Formula; Space group; System; Functional; Remark; DOS near EF (about ±0.2 eV) [states/eV per atom]; Largest single-site spin moment (m_max) [μB]
LiBa2TiO6; #225; fixed LiBa2RuO6 cell; r²SCAN; doubtful: two programs disagree under PBEsol; 0.652; 0.515